Task: estimate the r2SCAN result for YSc3Al8 in P3m1.
Answer: formation energy per atom -0.5 eV atom⁻¹